Q: What does HSE06+SOC give for p-type carriers in BaTe2O6 [Cmcm, #63]?
A: The absolute Seebeck coefficient S(T = 300 K) at doping level N = 1e+18 cm⁻³ is 662 uV/K, the absolute Seebeck coefficient S(T = 300 K) at doping level N = 1e+19 cm⁻³ is 464 uV/K, the absolute Seebeck coefficient S(T = 300 K) at doping level N = 1e+20 cm⁻³ is 267 uV/K and the absolute Seebeck coefficient S(T = 300 K) at doping level N = 1e+21 cm⁻³ is 98 uV/K.

Q: What does HSE06+SOC give for holes in MgZn2Te3 [Cc]?
A: The absolute Seebeck coefficient S(T = 300 K) at doping level N = 1e+18 cm⁻³ is 480 uV/K, the absolute Seebeck coefficient S(T = 300 K) at doping level N = 1e+19 cm⁻³ is 286 uV/K, the absolute Seebeck coefficient S(T = 300 K) at doping level N = 1e+20 cm⁻³ is 117 uV/K and the absolute Seebeck coefficient S(T = 300 K) at doping level N = 1e+21 cm⁻³ is 32 uV/K.

Q: What does HSE06+SOC give for electrons in BaTa2O6 [Pmma]?
A: The absolute Seebeck coefficient S(T = 300 K) at doping level N = 1e+18 cm⁻³ is -543 uV/K, the absolute Seebeck coefficient S(T = 300 K) at doping level N = 1e+19 cm⁻³ is -346 uV/K, the absolute Seebeck coefficient S(T = 300 K) at doping level N = 1e+20 cm⁻³ is -158 uV/K and the absolute Seebeck coefficient S(T = 300 K) at doping level N = 1e+21 cm⁻³ is -30 uV/K.

Q: What does HSE06+SOC give for electron carriers in spinel MgSc2Se4 [Fd-3m, #227]?
A: The absolute Seebeck coefficient S(T = 300 K) at doping level N = 1e+18 cm⁻³ is -390 uV/K, the absolute Seebeck coefficient S(T = 300 K) at doping level N = 1e+19 cm⁻³ is -201 uV/K, the absolute Seebeck coefficient S(T = 300 K) at doping level N = 1e+20 cm⁻³ is -66 uV/K and the absolute Seebeck coefficient S(T = 300 K) at doping level N = 1e+21 cm⁻³ is -42 uV/K.

Q: What does HSE06+SOC give for p-type carriers in CaZnSbF [P4/nmm, #129]?
A: The absolute Seebeck coefficient S(T = 300 K) at doping level N = 1e+18 cm⁻³ is 466 uV/K, the absolute Seebeck coefficient S(T = 300 K) at doping level N = 1e+19 cm⁻³ is 272 uV/K, the absolute Seebeck coefficient S(T = 300 K) at doping level N = 1e+20 cm⁻³ is 133 uV/K and the absolute Seebeck coefficient S(T = 300 K) at doping level N = 1e+21 cm⁻³ is 56 uV/K.

Q: What does r²SCAN+SOC give for p-type carriers in SnSe2 [R-3m, #166] (remark: The undoped crystal's own electrons and holes change the coefficient by 10 μV/K or more up to 10¹⁹ per cm³ at 600 K and up to 10²⁰ at 900 K, and the second set's often at heavier doping and lower temperature too. Those values, of which some even have their sign reversed, hang on the gap, and on giving electrons and holes the same relaxation time. r2SCAN usually makes a gap too narrow. HSE06 gives these bands a gap of 0.95 eV)?
A: The absolute Seebeck coefficient S(T = 300 K) at doping level N = 1e+18 cm⁻³ is 717 uV/K, the absolute Seebeck coefficient S(T = 300 K) at doping level N = 1e+19 cm⁻³ is 519 uV/K, the absolute Seebeck coefficient S(T = 300 K) at doping level N = 1e+20 cm⁻³ is 324 uV/K and the absolute Seebeck coefficient S(T = 300 K) at doping level N = 1e+21 cm⁻³ is 144 uV/K.

Q: What does r²SCAN+SOC give for electrons in SrIr2Ge2 [I4/mmm] (remark: The undoped crystal's own electrons and holes change the coefficient by 10 μV/K or more up to 10²¹ per cm³ at 300 K, up to 10²¹ at 600 K and up to 10²¹ at 900 K, and the second set's often at heavier doping and lower temperature too. Those values hang on the overlap, and on giving electrons and holes the same relaxation time. HSE06 gives these bands no gap)?
A: The absolute Seebeck coefficient S(T = 300 K) at doping level N = 1e+18 cm⁻³ is 0 uV/K, the absolute Seebeck coefficient S(T = 300 K) at doping level N = 1e+19 cm⁻³ is 0 uV/K, the absolute Seebeck coefficient S(T = 300 K) at doping level N = 1e+20 cm⁻³ is 0 uV/K and the absolute Seebeck coefficient S(T = 300 K) at doping level N = 1e+21 cm⁻³ is 0 uV/K.

Q: What does r²SCAN+SOC give for electron carriers in NaBa4Bi3O12 [Im-3m, #229]?
A: The absolute Seebeck coefficient S(T = 300 K) at doping level N = 1e+18 cm⁻³ is -351 uV/K, the absolute Seebeck coefficient S(T = 300 K) at doping level N = 1e+19 cm⁻³ is -167 uV/K and the absolute Seebeck coefficient S(T = 300 K) at doping level N = 1e+20 cm⁻³ is -48 uV/K.

Q: What does r²SCAN+SOC give for electron carriers in YbAgBi [P63mc, #186] (remark: The undoped crystal's own electrons and holes change the coefficient by 10 μV/K or more up to 10²¹ per cm³ at 300 K, up to 10²¹ at 600 K and up to 10²¹ at 900 K, and the second set's often at heavier doping and lower temperature too. Those values hang on the overlap, and on giving electrons and holes the same relaxation time. r2SCAN can close a real gap)?
A: The absolute Seebeck coefficient S(T = 300 K) at doping level N = 1e+18 cm⁻³ is -58 uV/K, the absolute Seebeck coefficient S(T = 300 K) at doping level N = 1e+19 cm⁻³ is -58 uV/K, the absolute Seebeck coefficient S(T = 300 K) at doping level N = 1e+20 cm⁻³ is -56 uV/K and the absolute Seebeck coefficient S(T = 300 K) at doping level N = 1e+21 cm⁻³ is -41 uV/K.

Q: What does r²SCAN+SOC give for electron carriers in K2Ba3Cu2Sb2S10 [C2/m, #12]?
A: The absolute Seebeck coefficient S(T = 300 K) at doping level N = 1e+18 cm⁻³ is -579 uV/K, the absolute Seebeck coefficient S(T = 300 K) at doping level N = 1e+19 cm⁻³ is -382 uV/K, the absolute Seebeck coefficient S(T = 300 K) at doping level N = 1e+20 cm⁻³ is -194 uV/K and the absolute Seebeck coefficient S(T = 300 K) at doping level N = 1e+21 cm⁻³ is -58 uV/K.

Q: What does r²SCAN+SOC give for p-type carriers in BaC2 [C2/c, #15]?
A: The absolute Seebeck coefficient S(T = 300 K) at doping level N = 1e+18 cm⁻³ is 748 uV/K, the absolute Seebeck coefficient S(T = 300 K) at doping level N = 1e+19 cm⁻³ is 549 uV/K, the absolute Seebeck coefficient S(T = 300 K) at doping level N = 1e+20 cm⁻³ is 351 uV/K and the absolute Seebeck coefficient S(T = 300 K) at doping level N = 1e+21 cm⁻³ is 161 uV/K.

Task: estimate the r²SCAN+SOC result for electrons in 4H-Ge [P63/mmc] (remark: The undoped crystal's own electrons and holes change the coefficient by 10 μV/K or more up to 10¹⁹ per cm³ at 600 K and up to 10¹⁹ at 900 K, and the second set's often at heavier doping and lower temperature too. Those values hang on the gap, and on giving electrons and holes the same relaxation time. r2SCAN usually makes a gap too narrow. HSE06 gives these bands a gap of 0.53 eV).
Answer: absolute Seebeck coefficient S(T = 300 K) at doping level N = 1e+18 cm⁻³ -289 uV/K, absolute Seebeck coefficient S(T = 300 K) at doping level N = 1e+19 cm⁻³ -124 uV/K, absolute Seebeck coefficient S(T = 300 K) at doping level N = 1e+20 cm⁻³ -97 uV/K and absolute Seebeck coefficient S(T = 300 K) at doping level N = 1e+21 cm⁻³ -36 uV/K

Task: estimate the r²SCAN+SOC result for holes in Sc2Se3 [Fddd] (remark: The undoped crystal's own electrons and holes change the coefficient by 10 μV/K or more up to 10¹⁸ per cm³ at 900 K, and the second set's often at heavier doping and lower temperature too. Those values hang on the gap, and on giving electrons and holes the same relaxation time. r2SCAN usually makes a gap too narrow. HSE06 gives these bands a gap of 1.30 eV).
Answer: absolute Seebeck coefficient S(T = 300 K) at doping level N = 1e+18 cm⁻³ 446 uV/K, absolute Seebeck coefficient S(T = 300 K) at doping level N = 1e+19 cm⁻³ 253 uV/K, absolute Seebeck coefficient S(T = 300 K) at doping level N = 1e+20 cm⁻³ 93 uV/K and absolute Seebeck coefficient S(T = 300 K) at doping level N = 1e+21 cm⁻³ 21 uV/K

Q: What does r²SCAN+SOC give for p-type carriers in Cd2ZnSe3 [Imm2, #44]?
A: The absolute Seebeck coefficient S(T = 300 K) at doping level N = 1e+18 cm⁻³ is 480 uV/K, the absolute Seebeck coefficient S(T = 300 K) at doping level N = 1e+19 cm⁻³ is 291 uV/K, the absolute Seebeck coefficient S(T = 300 K) at doping level N = 1e+20 cm⁻³ is 136 uV/K and the absolute Seebeck coefficient S(T = 300 K) at doping level N = 1e+21 cm⁻³ is 49 uV/K.

Q: What does HSE06+SOC give for p-type carriers in RbLiMoO4 [Cc, #9] (remark: The holes are so heavy that they may hop rather than move in bands, which the calculation assumes)?
A: The absolute Seebeck coefficient S(T = 300 K) at doping level N = 1e+18 cm⁻³ is 747 uV/K, the absolute Seebeck coefficient S(T = 300 K) at doping level N = 1e+19 cm⁻³ is 549 uV/K, the absolute Seebeck coefficient S(T = 300 K) at doping level N = 1e+20 cm⁻³ is 351 uV/K and the absolute Seebeck coefficient S(T = 300 K) at doping level N = 1e+21 cm⁻³ is 159 uV/K.

Q: What does r²SCAN+SOC give for p-type carriers in Ca6ZrO8 [Fm-3m, #225] (remark: The holes are so heavy that they may hop rather than move in bands, which the calculation assumes)?
A: The absolute Seebeck coefficient S(T = 300 K) at doping level N = 1e+18 cm⁻³ is 794 uV/K, the absolute Seebeck coefficient S(T = 300 K) at doping level N = 1e+19 cm⁻³ is 596 uV/K, the absolute Seebeck coefficient S(T = 300 K) at doping level N = 1e+20 cm⁻³ is 398 uV/K and the absolute Seebeck coefficient S(T = 300 K) at doping level N = 1e+21 cm⁻³ is 207 uV/K.

Q: What does HSE06+SOC give for holes in Mg5CdO6 [C2/m]?
A: The absolute Seebeck coefficient S(T = 300 K) at doping level N = 1e+18 cm⁻³ is 554 uV/K, the absolute Seebeck coefficient S(T = 300 K) at doping level N = 1e+19 cm⁻³ is 357 uV/K, the absolute Seebeck coefficient S(T = 300 K) at doping level N = 1e+20 cm⁻³ is 173 uV/K and the absolute Seebeck coefficient S(T = 300 K) at doping level N = 1e+21 cm⁻³ is 53 uV/K.

Q: What does r²SCAN+SOC give for p-type carriers in ThP2O7 [Pa-3, #205] (remark: The holes are so heavy that they may hop rather than move in bands, which the calculation assumes)?
A: The absolute Seebeck coefficient S(T = 300 K) at doping level N = 1e+18 cm⁻³ is 784 uV/K, the absolute Seebeck coefficient S(T = 300 K) at doping level N = 1e+19 cm⁻³ is 586 uV/K, the absolute Seebeck coefficient S(T = 300 K) at doping level N = 1e+20 cm⁻³ is 387 uV/K and the absolute Seebeck coefficient S(T = 300 K) at doping level N = 1e+21 cm⁻³ is 186 uV/K.

Task: estimate the r²SCAN+SOC result for electrons in MgZn2WN4 [I-42m].
Answer: absolute Seebeck coefficient S(T = 300 K) at doping level N = 1e+18 cm⁻³ -458 uV/K, absolute Seebeck coefficient S(T = 300 K) at doping level N = 1e+19 cm⁻³ -264 uV/K, absolute Seebeck coefficient S(T = 300 K) at doping level N = 1e+20 cm⁻³ -102 uV/K and absolute Seebeck coefficient S(T = 300 K) at doping level N = 1e+21 cm⁻³ -43 uV/K

Task: estimate the r²SCAN+SOC result for electron carriers in Ag(C4H4N2)(NO2) [C2/c, #15].
Answer: absolute Seebeck coefficient S(T = 300 K) at doping level N = 1e+18 cm⁻³ -543 uV/K, absolute Seebeck coefficient S(T = 300 K) at doping level N = 1e+19 cm⁻³ -347 uV/K, absolute Seebeck coefficient S(T = 300 K) at doping level N = 1e+20 cm⁻³ -166 uV/K and absolute Seebeck coefficient S(T = 300 K) at doping level N = 1e+21 cm⁻³ -72 uV/K

Task: estimate the HSE06+SOC result for p-type carriers in KPb2Br5 [I4/mcm, #140].
Answer: absolute Seebeck coefficient S(T = 300 K) at doping level N = 1e+18 cm⁻³ 707 uV/K, absolute Seebeck coefficient S(T = 300 K) at doping level N = 1e+19 cm⁻³ 509 uV/K, absolute Seebeck coefficient S(T = 300 K) at doping level N = 1e+20 cm⁻³ 312 uV/K and absolute Seebeck coefficient S(T = 300 K) at doping level N = 1e+21 cm⁻³ 127 uV/K

Q: What does HSE06+SOC give for electron carriers in ordered Ba0.5Sr1.5Sn [Pmc21, #26]?
A: The absolute Seebeck coefficient S(T = 300 K) at doping level N = 1e+18 cm⁻³ is -321 uV/K, the absolute Seebeck coefficient S(T = 300 K) at doping level N = 1e+19 cm⁻³ is -144 uV/K, the absolute Seebeck coefficient S(T = 300 K) at doping level N = 1e+20 cm⁻³ is -51 uV/K and the absolute Seebeck coefficient S(T = 300 K) at doping level N = 1e+21 cm⁻³ is -36 uV/K.

Task: estimate the r²SCAN+SOC result for electrons in Tl2HgSiSe4 [I-42m] (remark: The undoped crystal's own electrons and holes change the coefficient by 10 μV/K or more up to 10¹⁸ per cm³ at 900 K, and the second set's often at heavier doping and lower temperature too. Those values hang on the gap, and on giving electrons and holes the same relaxation time. r2SCAN usually makes a gap too narrow. HSE06 gives these bands a gap of 1.10 eV).
Answer: absolute Seebeck coefficient S(T = 300 K) at doping level N = 1e+18 cm⁻³ -430 uV/K, absolute Seebeck coefficient S(T = 300 K) at doping level N = 1e+19 cm⁻³ -239 uV/K, absolute Seebeck coefficient S(T = 300 K) at doping level N = 1e+20 cm⁻³ -95 uV/K and absolute Seebeck coefficient S(T = 300 K) at doping level N = 1e+21 cm⁻³ -23 uV/K

Q: What does HSE06+SOC give for p-type carriers in Al2CS [P-4m2, #115]?
A: The absolute Seebeck coefficient S(T = 300 K) at doping level N = 1e+18 cm⁻³ is 447 uV/K, the absolute Seebeck coefficient S(T = 300 K) at doping level N = 1e+19 cm⁻³ is 258 uV/K, the absolute Seebeck coefficient S(T = 300 K) at doping level N = 1e+20 cm⁻³ is 122 uV/K and the absolute Seebeck coefficient S(T = 300 K) at doping level N = 1e+21 cm⁻³ is 93 uV/K.

Q: What does r²SCAN+SOC give for holes in K2Cd(SeO3)2 [R-3m] (remark: The holes are so heavy that they may hop rather than move in bands, which the calculation assumes)?
A: The absolute Seebeck coefficient S(T = 300 K) at doping level N = 1e+18 cm⁻³ is 794 uV/K, the absolute Seebeck coefficient S(T = 300 K) at doping level N = 1e+19 cm⁻³ is 595 uV/K, the absolute Seebeck coefficient S(T = 300 K) at doping level N = 1e+20 cm⁻³ is 397 uV/K and the absolute Seebeck coefficient S(T = 300 K) at doping level N = 1e+21 cm⁻³ is 195 uV/K.

Q: What does r²SCAN+SOC give for p-type carriers in RbSb2Se4 [P-1, #2] (remark: The undoped crystal's own electrons and holes change the coefficient by 10 μV/K or more up to 10¹⁸ per cm³ at 900 K, and the second set's often at heavier doping and lower temperature too. Those values hang on the gap, and on giving electrons and holes the same relaxation time. r2SCAN usually makes a gap too narrow. HSE06 gives these bands a gap of 1.56 eV)?
A: The absolute Seebeck coefficient S(T = 300 K) at doping level N = 1e+18 cm⁻³ is 540 uV/K, the absolute Seebeck coefficient S(T = 300 K) at doping level N = 1e+19 cm⁻³ is 342 uV/K, the absolute Seebeck coefficient S(T = 300 K) at doping level N = 1e+20 cm⁻³ is 154 uV/K and the absolute Seebeck coefficient S(T = 300 K) at doping level N = 1e+21 cm⁻³ is 41 uV/K.

Task: estimate the HSE06+SOC result for p-type carriers in HfSnSi2O7 [C2, #5].
Answer: absolute Seebeck coefficient S(T = 300 K) at doping level N = 1e+18 cm⁻³ 658 uV/K, absolute Seebeck coefficient S(T = 300 K) at doping level N = 1e+19 cm⁻³ 461 uV/K, absolute Seebeck coefficient S(T = 300 K) at doping level N = 1e+20 cm⁻³ 269 uV/K and absolute Seebeck coefficient S(T = 300 K) at doping level N = 1e+21 cm⁻³ 109 uV/K

Task: estimate the r²SCAN+SOC result for electron carriers in Cu2ZnGeSe2S2 [Fmm2, #42] (remark: The undoped crystal's own electrons and holes change the coefficient by 10 μV/K or more up to 10¹⁸ per cm³ at 600 K and up to 10¹⁹ at 900 K, and the second set's often at heavier doping and lower temperature too. Those values hang on the gap, and on giving electrons and holes the same relaxation time. r2SCAN usually makes a gap too narrow. HSE06 gives these bands a gap of 1.13 eV).
Answer: absolute Seebeck coefficient S(T = 300 K) at doping level N = 1e+18 cm⁻³ -236 uV/K, absolute Seebeck coefficient S(T = 300 K) at doping level N = 1e+19 cm⁻³ -115 uV/K and absolute Seebeck coefficient S(T = 300 K) at doping level N = 1e+20 cm⁻³ -61 uV/K

Q: What does HSE06+SOC give for p-type carriers in Y2Ti2O5S2 [I4/mmm, #139]?
A: The absolute Seebeck coefficient S(T = 300 K) at doping level N = 1e+18 cm⁻³ is 502 uV/K, the absolute Seebeck coefficient S(T = 300 K) at doping level N = 1e+19 cm⁻³ is 306 uV/K, the absolute Seebeck coefficient S(T = 300 K) at doping level N = 1e+20 cm⁻³ is 130 uV/K and the absolute Seebeck coefficient S(T = 300 K) at doping level N = 1e+21 cm⁻³ is 40 uV/K.

Task: estimate the r²SCAN+SOC result for holes in BeGeN2 [I-42d].
Answer: absolute Seebeck coefficient S(T = 300 K) at doping level N = 1e+18 cm⁻³ 613 uV/K, absolute Seebeck coefficient S(T = 300 K) at doping level N = 1e+19 cm⁻³ 416 uV/K, absolute Seebeck coefficient S(T = 300 K) at doping level N = 1e+20 cm⁻³ 230 uV/K and absolute Seebeck coefficient S(T = 300 K) at doping level N = 1e+21 cm⁻³ 86 uV/K

Task: estimate the r²SCAN+SOC result for p-type carriers in GeSe2 [Ibam, #72] (remark: The undoped crystal's own electrons and holes change the coefficient by 10 μV/K or more up to 10¹⁸ per cm³ at 900 K, and the second set's often at heavier doping and lower temperature too. Those values hang on the gap, and on giving electrons and holes the same relaxation time. r2SCAN usually makes a gap too narrow. HSE06 gives these bands a gap of 1.71 eV).
Answer: absolute Seebeck coefficient S(T = 300 K) at doping level N = 1e+18 cm⁻³ 557 uV/K, absolute Seebeck coefficient S(T = 300 K) at doping level N = 1e+19 cm⁻³ 366 uV/K, absolute Seebeck coefficient S(T = 300 K) at doping level N = 1e+20 cm⁻³ 207 uV/K and absolute Seebeck coefficient S(T = 300 K) at doping level N = 1e+21 cm⁻³ 93 uV/K

Q: What does r²SCAN+SOC give for p-type carriers in Ag2ZnScF7 [Imm2, #44] (remark: The holes are so heavy that they may hop rather than move in bands, which the calculation assumes)?
A: The absolute Seebeck coefficient S(T = 300 K) at doping level N = 1e+18 cm⁻³ is 787 uV/K, the absolute Seebeck coefficient S(T = 300 K) at doping level N = 1e+19 cm⁻³ is 588 uV/K, the absolute Seebeck coefficient S(T = 300 K) at doping level N = 1e+20 cm⁻³ is 390 uV/K and the absolute Seebeck coefficient S(T = 300 K) at doping level N = 1e+21 cm⁻³ is 192 uV/K.